When gadolinium molybdenum oxide (Gd2MoO2) (I4/mmm, No. 139) is calculated with rMS-RPBEl, the formation energy is -1.5 eV/atom. We ran LDA on cadmium ruthenium phosphide (CdRu2P) (Cmcm, No. 63) (remark: doubtful: it includes the strain energy of another functional's geometry) and found that its formation energy is -0.3 eV/atom. When HfVTe4 (P-3m1) (1 + 1 superlattice) is calculated with rVV10, the formation energy is -0.5 eV/atom. When YScAu2Cd2 intermetallic (P4/mmm, No. 123) (SL with (m, n) = (1, 1)) is calculated with r²SCAN, the formation energy is -0.6 eV/atom. When niobium sulfide (NbS2) (P63/mmc, No. 194) is calculated with rVV10, the formation energy is -1.2 eV/atom. Experiment gives NbS2 (phase not stated) a formation enthalpy of -356 kJ/mol, or -1.23 eV/atom (298.15 K). When Mg4Ru2CuAg intermetallic (P4/mmm, No. 123) (SL with (m, n) = (1, 1)) is calculated with rev-vdW-DF2 (remark: doubtful: it includes the strain energy of another functional's geometry), the formation energy is 0.0 eV/atom. We ran HSE on rutile SnO2 (P42/mnm, No. 136) (remark: doubtful: it includes the strain energy of another functional's geometry) and found that its formation energy is -1.7 eV/atom. In experiments on it, the formation enthalpy is -580.7 kJ/mol (tetragonal, 298 K). We ran r²SCAN on Cu4TiGeSe3S3 (Cm, No. 8) (SL with (m, n) = (2, 2)) and found that its formation energy is -0.6 eV/atom.